DFT results

formula	system	functional	remark	result
a free-standing (001) film of 6 cation layers cut from polar orthorhombic (Pca21) HfO2	polar axis c, 1×2 cell, with 2 × (OH⁻ added on the positive face and H⁺ added on the negative face), doped with 1 Y for Hf and 1 interstitial H per 52 Å² cell, dopants in the middle layers	r2SCAN on r2SCAN+rVV10 geometries	not checked against measurements; includes a rearrangement of a face	Y incorporation energy (sources: bixbyite Y2O3 and H2O, sink: monoclinic HfO2) -0.164 eV per Y
slab model of the monoclinic Hf0.5Zr0.5O2 (-111) surface (P21/c, free-standing, 6 cation layers)	Hf and Zr in alternate planes, with 2 H2O taken up on each face, doped with 2 Y for Hf and 1 O vacancy per 44 Å² cell, dopants in the second cation layer at the face with the higher vacuum level before doping	r2SCAN on r2SCAN+rVV10 geometries	not checked against measurements	E_sol vs. Y2O3 (bixbyite, consumed) and HfO2 (monoclinic, released) 0.566 eV per Y
free-standing ZrO2 slab (parent phase: tetragonal P42/nmc, orientation: (101), cation layers: 6)	indexed on a 3.6 × 3.6 × 5.2 Å cell, with 2 H2O taken up on each face, doped with 2 Y for Zr and 1 O vacancy per 45 Å² cell, dopants in the outermost cation layer	one-shot HSE06 on r2SCAN+rVV10 orbitals and geometries	not checked against measurements	E_sol vs. Y2O3 (bixbyite, consumed) and ZrO2 (monoclinic, released) -0.631 eV per Y